Simulation summary

Q: What does r2SCAN give for rhombohedral CeTa3S6 (space group R32)?
A: The formation energy is -1.58 eV per atom.

Task: estimate the r2SCAN+rVV10 result for hexagonal NaBiSb (space group P-6m2).
Answer: formation energy -0.17 eV per atom

Q: What does r2SCAN give for Y3BiSb2 (space group Immm)?
A: The formation energy is -1.31 eV per atom.

Task: estimate the r2SCAN result for tetragonal BaPt2Be2 (space group I4/mmm).
Answer: formation energy -0.68 eV per atom